In5HfLu2 (space group Cmmm, no. 65) by OFR2 (remark: doubtful: it includes the strain energy of another functional's geometry) => ΔH_mix relative to Lu3In5 (Cmmm) and Hf3In5 (Cmmm) 15.10 meV/atom